First-principles data

Task: estimate the optB86b-vdW result for F in C2/m (at 4.5 GPa).
Answer: cell volume per atom 11 Å³/atom

Task: estimate the HISS result for A15 Mo3Sn in Pm-3n (-3% biaxial strain in the (001) plane, other dimensions held).
Answer: N(E) within ~0.2 eV of E_F 0.428 states/eV per atom, strain energy E_s 62.23 meV/atom and average of the two in-plane principal stresses (tension taken as positive) -22.10 GPa

Q: What does mBJ give for NaLiLaYTe4 in P2/m (remark: doubtful)?
A: The effective mass of electrons is 0.65 m_e.

Task: estimate the r2SCAN result for cubic cesium rubidium rhodium chloride (Cs2RbRhCl6) in Fm-3m.
Answer: lowest zone-centre optic mode frequency (negative when imaginary) 10.19 cm⁻¹, ⟨ε_∞⟩ 2.916, long-wavelength refractive index n_∞ averaged over polarisation directions 1.708 and birefringence (n_e − n_o) 0.000